Q: What does DFT-PBEsol give for an atomically thin sheet of ordered SnS0.5Se0.5 (strained +0.75% along both in-plane axes)?
A: The mean distance to the nearest neighbour is 2.624 Å, the height between the outermost atoms is 2.741 Å, the shortest distance from S to its first shell of neighbours is 2.560 Å and the longest distance from S to its first shell of neighbours is 2.764 Å.

Task: estimate the DFT-r2SCAN result for Sr2HfNiO6 in P4/mmm (-2.25% biaxial strain in the (110) plane, other dimensions held).
Answer: mean distance to the nearest neighbour 2.057 Å, shortest distance from Sr to its first shell of neighbours 2.650 Å and longest distance from Sr to its first shell of neighbours 2.845 Å